First-principles data

the reaction Mo(cyclo[C(CH2CH2)CHCHCHCH])(EtCp)* → Mo(EtCp)* + cyclo[C(CH2CH2)CHCHCHCH]* on Mo(110) was studied in r2SCAN+rVV10//rev-vdW-DF2 (remark: this method puts whole depositions too far uphill), where its reaction energy with each species adsorbed separately equals -0.12 eV. Within r²SCAN, the Hf–O complex (Hf_{Si}–O_{i}) in alpha-quartz SiO2 (P3_221) (in the q = -2 charge state) is found to have a net Bader charge of one oxygen atom located 2.9 Å from the centre of the defect of -1.47 e, a q_Bader(O) averaged over 2 atoms 3.1 Å from the defect center of -1.47 e, a net Bader charge of one silicon atom located 3.1 Å from the centre of the defect of 3.19 e, a net Bader charge of one oxygen atom located 3.2 Å from the centre of the defect of -1.60 e, a net Bader charge of one oxygen atom located 3.8 Å from the centre of the defect of -1.61 e and a net Bader charge of one oxygen atom located 4.4 Å from the centre of the defect of -1.51 e. Within HSE06 on r2SCAN geometries, an O atom (bonded to 2 In and 1 Zn; 3.02 Å from the defect) at an O vacancy holding one H (charge -1; as H on metal; the missing O was bonded to 2 In and 2 Zn; nearest metals In at 2.0 Å, Zn at 2.0 Å, In at 2.5 Å, Zn at 2.8 Å and Ga at 3.6 Å) in amorphous-phase InGaZnO4 (remark: such values missed their lab check; a learned potential made the glass; it may ionize in a larger cell; metals trap two of the electrons, and in HSE06 such forms are almost never as stable as charge +1) is found to have a C_Q(¹⁷O) of 4.15 MHz. Within ωB97M-V/SMD//B3LYP-D4, the second transition state in the aqueous cleavage of the Si-H bond of SiH(SiH3)2-H (a cluster model of silicon) by OH⁻ (4 further explicit waters, etchant at 1 mol/L, associative path; at this point: Si-H breaks) is found to have a Wiberg bond order between the central Si and the leaving H of 0.15, a partial charge on the central Si from IAO population analysis of 0.66 e and a leaving H atom charge (IAO) of -0.43 e. Within RPBE//rev-vdW-DF2, the reaction Ru(cod)(CO)3* → Ru(cyclo[CCH2CH2CHCHCH2CH2CH])(CO)3* + H* on Ru(0001) (cod: 1,5-cyclooctadiene) (remark: a ligand is bound by another atom than usual) is found to have an energy barrier for the surface reaction from the adsorbed initial state of 0.68 eV. Mg in place of Al paired with O in place of N at the 180° domain wall on (11-20) in wurtzite AlN (the armchair inversion boundary, charge 0, defect at (0.333, 0.667, 0) and (0.333, 0.667, -0.5) of the non-polar parent's cell, one defect per 107 Å² of wall, wall moving held flat) was studied in LDA on r2SCAN+rVV10 geometries (remark: not checked against measurements), where its easier-direction activation barrier for a domain-wall step across the defect equals 1.531 eV, its E_b (wall step through the defect, harder direction) equals 1.813 eV, its overall DW propagation barrier across the defect site (easier direction) equals 2.028 eV, its overall activation energy for the domain wall to cross the defect, harder direction equals 2.521 eV and its barrier to domain-wall motion in the defect-free reference, same wall area equals 1.946 eV. Within HISS, Pt substituting for Si in zinc-blende SiGe (ordered compound, not a random alloy, M_tot(q = +1) = 1 μB, M_tot(q = 0) = 2 μB) (remark: the same atoms are lower as another defect; the spin is unsure; from an extrapolated curve; such barriers missed their lab check, and real ones can be far lower) is found to have a classical electron capture barrier at charge +1 from the configuration coordinate diagram of 1.43 eV and a hole capture barrier E_b (classical, CCD, initial charge state q = 0) of 0.15 eV. Within harmonic transition-state theory on RPBE//rev-vdW-DF2, the CH3C(CH3)NC(CH3)NC(CH2)CH2 + O → CH3C(CH2)NC(CH3)NC(CH2)CH2 + OH reaction with all species adsorbed on Cu(111) is found to have a log10 of the forward reaction rate per site in s⁻¹ at unit coverages and 200 °C of 6.9, a log10 of the forward reaction rate per site in s⁻¹ at unit coverages and 300 °C of 7.7, a log10 of the forward reaction rate per site in s⁻¹ at unit coverages and 400 °C of 8.3 and a log10 of the reverse reaction rate per site in s⁻¹ at unit coverages and 300 °C of 8.2. Within ωB97M-V/C-PCM//B3LYP-D4, the cleavage of the Si–O bond in Si(OH)3-OH by aqueous HF2⁻ (3 additional explicit H₂O, etchant at 1 mol L⁻¹, associative reaction path) (remark: this method missed its lab check) is found to have a ΔG_RC relative to isolated reactants (T = 25 °C) of 5.0 kJ mol⁻¹, a Gibbs free energy difference ΔG at 25 °C of transition state 1 (Si-F formation accompanied by H transfer) with respect to the sum of the isolated reactants of 52.0 kJ mol⁻¹, a Gibbs free energy at 25 °C of adduct intermediate Int1 referenced to the infinitely separated reactants of 22.7 kJ mol⁻¹, a G_rel of the 2nd TS (2 H transfers, T = 25 °C, zero at isolated reactants) of 37.6 kJ mol⁻¹, a Gibbs free energy of the second intermediate (adduct) relative to the separated reactants at 25 °C of 24.0 kJ mol⁻¹ and a free energy of the third transition state (Si-O bond breaking) with respect to the isolated reactants at 25 °C of 27.6 kJ mol⁻¹. Si–O bond cleavage in Si(OH)3-OSiH3 (SiO2 cluster model) by HO2⁻ in aqueous solution with the anion's O–O bond left intact (3 additional explicit H₂O, etchant at 1 mol L⁻¹, associative reaction path) was studied in ωB97M-V/C-PCM//B3LYP-D4 (remark: this method missed its lab check; the change with temperature is unreliable), where its log10 of the Eyring rate constant per bond (s⁻¹) at 80 °C and 1 M etchant equals 3.8. Within PBE0-D3(BJ)//ωB97X-D3(BJ), the gas-phase ion-pair formation e⁻ + Ta(NtBu)Br2 → Ta(NtBu)Br⁺ + Br⁻ + e⁻ (remark: not checked against measurements) is found to have a thermochemical threshold at 0 K of 8.17 eV. An N atom (bonded to 2 C, and to Al of the surface) of intact adsorbed pyridine on pristine AlN (10-10) facet (at a coverage of 1.08/nm²) was studied in r2SCAN ΔSCF on r2SCAN+rVV10 geometries (remark: its lab check passed, but had no case like this), where its N 1s XPS shift due to initial-state effects, measured from the substrate's own peak equals 3.80 eV. Within LAK, N replacing O in the Mo(110) / a-SiO2 / Mo(110) stack with 1.8 O atoms per nm² in excess (in amorphous SiO2, 8.9 Å from the outermost electrode layer at interface 1, site with 2 Si nearest neighbours, areal density 8.9×10¹³ cm⁻²) (remark: one site in one model) is found to have a q at E_F of the electrode of -1 e, a change in the electrode's Bader electron count caused by the defect of -0.36 and a Bader charge on N of -2.31 e. Within r2SCAN+rVV10, an isolated slab with 6 metal-atom layers built from bulk P21/c ZrO2 in the (010) orientation (with 3 adsorbed H2O per face in a 27 Å² surface unit cell) (remark: not checked against measurements) is found to have an energy measured from the monoclinic (P21/c) bulk and a reservoir of free H2O at 0 K of -161.7 meV per cation. the reaction of adsorbed MoO(NH3) to form adsorbed Mo(NH2)(OH) at the molybdenum/nitrogen-terminated (001) face of beta-phase Mo2N was studied in harmonic transition-state theory on rev-vdW-DF2 (remark: this method missed its lab check on barriers), where its decadic logarithm of the forward rate coefficient in s⁻¹ at 200 °C equals 1.1, its decadic logarithm of the forward rate coefficient in s⁻¹ at 300 °C equals 3.1 and its decadic logarithm of the forward rate coefficient in s⁻¹ at 400 °C equals 4.5. Within transition-state theory on ωB97M(2)//PBE0-D3(BJ), the gas-phase reaction SbBr3 + H2O → SbBr2(OH) + HBr (remark: not checked against measurements; the saddle lies below the separated products; the barrier from the reactants' complex may be much higher) is found to have a log10 of the pseudo-first-order rate constant in s⁻¹ at 100 Pa of co-reactant and 200 °C of -2.8, a log10 of the pseudo-first-order rate constant in s⁻¹ at 100 Pa of co-reactant and 300 °C of -1.8 and a log10 of the pseudo-first-order rate constant in s⁻¹ at 100 Pa of co-reactant and 400 °C of -1.1.